First-principles data

- Sn4Pd15V (space group P4/mmm): r²SCAN Sn 5p electron count per atom (filled states) 2.4, occupied Sn 5p band center relative to the Fermi level -4.40 eV
- C6H8MnO4S2 (space group P2_12_12): r²SCAN+rVV10 shifted to the HSE06 gap refractive index for 589 nm light polarised parallel to the a-axis 1.72, refractive index along the b axis at 589 nm 1.83, RI at 589 nm (along c) 1.73
- La8As3TeSe4 (space group R-3m): r²SCAN+rVV10 electronic density of states N(E_F) with SO coupling 0.37 per eV per atom
- VNiPt4 (space group Cmmm): r²SCAN G-modulus 92.6 GPa, Young's modulus E 247 GPa, Poisson's coefficient ν 0.34, mass per unit volume 17.5 g/cc, bulk modulus (K) 250 GPa, universal anisotropic index 0.48
- EuCaBr4 (space group P2/m): r²SCAN+rVV10 heat of formation -2.3 eV/atom
- Zn3AsAt3 (space group Pm): r²SCAN+rVV10 effective mass of holes in the b direction 0.63 m_e, m*_h,∥c 1.2 m_e, m*_h,a 1.7 m_e
- Ag3GeF6 (space group Pnnm): r²SCAN calculated E_g 0.0 eV
- SnSc4GeN (space group Cmcm): r²SCAN incompressibility 96 GPa
- Pt9Hf2Ge (space group P4/mmm): r²SCAN Hf 5d electron count per atom (filled states) 2.9, occupied Hf 5d band center relative to the Fermi level -4.21 eV, Pt 5d electron count per atom (filled states) 9.0, occupied Pt 5d band center relative to the Fermi level -3.80 eV, Ge 4s electron count per atom (filled states) 1.6, occupied Ge 4s band center relative to the Fermi level -9.25 eV
- Ca3Cu2O4F2 (space group I4/mmm): r²SCAN calculated E_g 0.5 eV
- Mn4Hf3Si4 (space group Immm): r²SCAN Hf 5d electron count per atom (filled states) 3.2, occupied Hf 5d band center relative to the Fermi level -2.66 eV, Mn 3d electron count per atom (filled states) 5.8, occupied Mn 3d band center relative to the Fermi level -2.58 eV, Si 3p electron count per atom (filled states) 3.2, occupied Si 3p band center relative to the Fermi level -3.64 eV
- VTa2O6 (space group P-31m): r²SCAN+U shifted to the HSE06 gap n_∞ 2.24, ε_∞ 5.03, index of refraction n for 589 nm light 2.44, birefringence in the long-wavelength limit 0.163, double refraction for 589 nm light 0.186, photon energy at which the direct absorption coefficient reaches 1 μm⁻¹ 2.46 eV
- MnNaS2 (space group Pmn2_1): HSE06 calculated E_g 1.2 eV
- Ga2Te2IBr (space group Cm): r²SCAN+rVV10 calculated E_g 1.2 eV
- ZnAtO4H (space group Cc): r²SCAN E_above_hull 56 meV/atom, mass per unit volume 5.69 g/cc, E_form (SOC) -0.743 eV/atom
- MnNa5O4 (space group Pmn2_1): r²SCAN+U mean combined spin moment of each Mn atom and the polarization it induces 4 μ_B
- TlAsS2O8 (space group R-3): r²SCAN electric field gradient V_zz at S -2.58 ×10²¹ V/m², (V_xx − V_yy)/V_zz at the S site 0.00, magnitude of C_Q(S) 4.34 MHz, S NQR frequency ν_NQR (highest line) 2.17 MHz
- CuNi2Ca6 (space group Immm): r²SCAN worst-axis ρ_0λ 30.0 ×10⁻¹⁶ Ω m²
- In3TlF10 (space group Pmma): r²SCAN volume per atom 15 Å³ per atom
- CoHf6Ge2 (space group P-62m): r²SCAN minimum Hf–Co interatomic distance 2.54 Å, minimum Hf–Ge interatomic distance 2.86 Å
- TiCs2I2Cl4 (space group I4/mmm): r²SCAN+rVV10 electron effective mass in the ab plane 4.2 m_e, conduction-band effective mass along c 2.3 m_e
- Bi3Mg2Sr2 (space group C2/m): HSE06 calculated E_g 0.5 eV
- Eu3As2S8 (space group R-3c): r²SCAN+rVV10 electric field gradient V_zz at Eu -12.2 ×10²¹ V/m², (V_xx − V_yy)/V_zz at the Eu site 0.38, magnitude of C_Q(Eu) 267 MHz, Eu NQR frequency ν_NQR (highest line) 78.1 MHz, electric field gradient V_zz at As 2.09 ×10²¹ V/m², (V_xx − V_yy)/V_zz at the As site 0.00
- Sc6SbP2Se3 (space group C2/m): r²SCAN CIE L* 62, a* (CIELAB colour) 0.00, CIELAB b* -3, chroma in the CIE L*a*b* colour space 3